Calculated properties

RPBE//rev-vdW-DF2 gives the surface reaction CH₂N_ads → CH₂_ads + N_ads on single-crystal Ru(101̄5) a barrier height from the adsorbed reactant to the transition state of 0.86 eV.
RPBE//rev-vdW-DF2 gives the reaction MoOCl4* → MoCl4* + O* on Mo(110) precovered with 10.7 NH per nm² (1.12 nm² cell) (remark: the layer rearranges into a higher form than its reference, and a lower one may exist) a barrier height from the adsorbed reactant to the transition state of 0.81 eV, an energy of the activated complex relative to the reactant in the gas phase of -0.34 eV and an ETS(covered) − ETS(clean), both relative to the gas phase of 3.42 eV.